First-principles data

With r2SCAN, we obtain for wurtzite-derived zinc titanium nitride a magnetic moment of 0.00 μ_B/atom.